We ran HSE06 on Se at the N position in wurtzite AlN and found that its distance from the Se atom to its nearest neighbour, Al (charge 0) is 2.28 Å and its displacement of the Se atom from the lattice site (charge 0) is 0.11 Å.
We ran DD-RSH-CAM on Se at the As position in zinc-blende AlAs (remark: this charge state isn't settled) and found that its distance from the Se atom to its nearest neighbour, Al (charge +1) is 2.54 Å and its displacement of the Se atom from the lattice site (charge +1) is 0.01 Å.